Computed values

trigonal Hf$_{2}$N$_{2}$S(0001) on top of monoclinic As$_{2}$Te$_{3}$(001) | r²SCAN+rVV10 | work of separation per unit area: 0.42 J/m2 | shortest nearest-neighbour distance across the interface: 1.96 Å | interface dipole potential: 0.09 eV
film of cubic Si(110) on tetragonal CuInS$_{2}$(110) | DFT-HSE06 | VBM of Si relative to CuInS$_{2}$: 0.45 eV; vs expt.: the interface of Si with CuInS2: valence band offset 0.08 eV (in size, core-level XPS)